{"compound": "Ta6MoW4Co", "space_group": "Imm2", "method": "PBEsol", "longitudinal speed of sound in a polycrystal [km/s]": 4.824, "transverse speed of sound in a polycrystal [km/s]": 2.490, "elastic Debye temperature [K]": 328.8}